Formula, Space group, Case, Functional, Remark, Result
Pb5Se3Te2, C2/m, -1.6% biaxial strain in the (0001) plane, r2SCAN, -, cell parameter a 7.621 Å; unit cell dimension b 4.397 Å; c 18.71 Å; volumetric mass density 8.171 g/cc; nearest-neighbor distance averaged over all atoms 3.129 Å; shortest Te nearest-neighbour distance 3.224 Å
Co8GeSi7, No. 146, -, GFN1-xTB (tight binding), without LO-TO splitting, highest phonon wavenumber at q = 0 (without LO–TO splitting) 410 cm⁻¹
O4SiSn, No. 4, -, PBE, -, formation enthalpy -2.05 eV/atom
PtSn8Zn, No. 21, using the NiZnSn8 cell parameters, PBE, -, nearest-neighbor distance averaged over all atoms 2.826 Å; ⟨d⟩ from the Pt site to its 8 NNs 2.822 Å
C2TaV, No. 166, -, PW91, -, density of states within about 0.2 eV of the Fermi energy 0.425 states/eV per atom; average Fermi velocity 4.730 10⁵ m/s
Cu4O8SiSn, No. 82, -, PBEsol, -, largest atomic spin magnetic moment 0.508 μ_B
BrClO2V2, -, "sheet, +2.4% equibiaxial in-plane strain", PBEsol, doubtful, E_vac − EF 5.16 eV
Cd2SSe, No. 156, -, GLLB-SC, -, electron effective mass 0.13 m₀